According to r2SCAN+rVV10, hexagonal Cs$_{6}$K$_{3}$GaSb$_{4}$ in P6$_{3}$/mmc has a distance to the next valence band of 0.00 eV.
At the r2SCAN+rVV10 level, GaH2(BH4) in C2/c shows a distance to the next valence band of 0.00 eV.
At the DFT (r2SCAN) level, monoclinic Mg$_{3}$Nb$_{2}$O$_{8}$ in C2/m shows a distance to the next valence band of 0.40 eV.
According to DFT (r2SCAN), TlZrTaO6 in P42nm has a distance to the next valence band of 0.21 eV.
At the r2SCAN+rVV10 level, Rb3Tb2DyTe6 in C2/m, monoclinic shows a distance to the next valence band of 0.00 eV.
At the r2SCAN+rVV10 level, Li3Tl3MgBr8 in R-3m shows a distance to the next valence band of 0.58 eV.
According to r2SCAN+rVV10, C10H10N8 in P21/c has a distance to the next valence band of 0.00 eV.
At the r2SCAN+rVV10 level, cubic Fr$_{2}$AgSbCl$_{6}$ in Fm-3m shows a distance to the next valence band of 1.15 eV.
At the DFT (r2SCAN) level, monoclinic RbCdB$_{3}$O$_{6}$ in C2/c shows a distance to the next valence band of 0.00 eV.
According to r2SCAN+rVV10, triclinic C$_{16}$H$_{12}$ClFO$_{3}$S in P-1 has a distance to the next valence band of 0.02 eV.
According to DFT (r2SCAN), LaHgO2Br in P21/m has a distance to the next valence band of 0.06 eV.
At the r2SCAN+rVV10 level, monoclinic TlIn$_{5}$S$_{6}$ in P2$_{1}$/m shows a distance to the next valence band of 0.34 eV.
At the r2SCAN+rVV10 level, triclinic C$_{9}$H$_{5}$O$_{5}$Re in P-1 shows a distance to the next valence band of 0.01 eV.
At the DFT (r2SCAN) level, trigonal BaSr$_{2}$O$_{3}$ in P-3m1 shows a distance to the next valence band of 0.00 eV.
According to r2SCAN+rVV10, Rb2MoS4 in Pnma has a distance to the next valence band of 0.00 eV.
At the DFT (r2SCAN) level, orthorhombic CsSr$_{2}$TaO$_{5}$ in Immm shows a distance to the next valence band of 0.09 eV.
At the r2SCAN+rVV10 level, monoclinic NiSiSe$_{3}$ in C2/m shows a distance to the next valence band of 0.05 eV.
According to DFT (r2SCAN), NbSbO4 in Pna21 has a distance to the next valence band of 0.07 eV.
According to DFT (r2SCAN), ZnHfN2 in P3m1 has a distance to the next valence band of 0.00 eV.
At the DFT (r2SCAN) level, cubic Fr$_{2}$TlGaF$_{6}$ in Fm-3m shows a distance to the next valence band of 1.37 eV.
At the r2SCAN+rVV10 level, trigonal FrCu$_{3}$SeS in P3m1 shows a distance to the next valence band of 0.00 eV.
According to DFT (r2SCAN), tetragonal RbAgO in I4/mmm has a distance to the next valence band of 0.27 eV.
At the DFT (r2SCAN) level, TlLa2SbO7 in Imma shows a distance to the next valence band of 0.40 eV.
At the DFT (r2SCAN) level, beta-LiUO$_{2}$(AsO$_{4}$) in P-1 shows a distance to the next valence band of 0.17 eV.
According to DFT (r2SCAN), BaAg2F8 in I-4 has a distance to the next valence band of 0.00 eV.
According to r2SCAN+rVV10, orthorhombic BaLaCuTeSe$_{2}$ in Pnma has a distance to the next valence band of 0.00 eV.
At the DFT (r2SCAN) level, monoclinic yttrium sulfide in P2$_{1}$/m shows a distance to the next valence band of 0.36 eV.
At the r2SCAN+rVV10 level, rhombohedral Cs$_{2}$ClF in R-3m shows a distance to the next valence band of 0.00 eV.
At the DFT (r2SCAN) level, Na5PS4F2 in Amm2 shows a distance to the next valence band of 0.29 eV.
According to DFT (r2SCAN), BaGeO2(OH)2 in Cc has a distance to the next valence band of 0.00 eV.
At the DFT (r2SCAN) level, trigonal Sr$_{2}$(CN$_{2}$)F$_{2}$ in P-3m1 shows a distance to the next valence band of 0.00 eV.
At the r2SCAN+rVV10 level, K2ZrGeS5 in Cmc21, orthorhombic shows a distance to the next valence band of 0.00 eV.